- mono-Br-terminated Si(100)-(2×1) (one Br bonded to each dimer atom), etch step (*Si)2SiBr2 + Br2(g) → (*Si)SiBr3 + *SiBr (Br2 breaking the Si-Si back bond; once the site has reacted with 1 Br2), surface area of 1.18 nm² per cell: HSE06-D3(BJ)//r2SCAN+rVV10 with a ωB97M-V cluster correction (remark: not checked against measurements; includes the strain of a crowded layer; one ligand starts as a bridge to another atom) adsorption energy of the reactant in the initial state, negative when bound -0.32 eV
- α-cristobalite SiO$_{2}$(101) with single silanols (one OH per surface Si) at 4.9 per nm², reaction O-H* + VO(OiPr)3 → O-V(OH)(OiPr)3* (addition across a double bond), A = 1.63 nm² per surface cell: ωB97M-V//r2SCAN+rVV10 (remark: not checked against measurements) ΔE$_{ads}$ before reaction (negative if bound) -1.26 eV, reaction energy ΔE, separated reactants → product -0.43 eV, reaction energy for the lowest-energy site found, from separated reactants to product -0.70 eV
- β-Si3N4(0001) with 6.0 NH2 and 6.0 NH per nm², etch step (*N)2(*NH)Si(CF3) + HCl(g) → (*N)2(*NH)SiCl + CHF3(g) (HCl replacing CF3), 1.50 nm² cell: HSE06-D3(BJ)//r2SCAN+rVV10 (remark: not checked against measurements; a proton is already shared or passed in the adsorbed state) energy of adsorption before reaction (negative = favourable) -1.10 eV
- clean Ge(001)-(2×1) surface, reaction Si2H6(g) → Si2H5* + H* (dissociative adsorption) at neighbouring atoms of two dimers in one row (bare Ge and bare Ge), A = 2.56 nm² per surface cell: r2SCAN+rVV10 (remark: not checked against measurements) ΔE$_{ads}$ before reaction (negative if bound) -0.55 eV, reaction energy ΔE, separated reactants → product -1.50 eV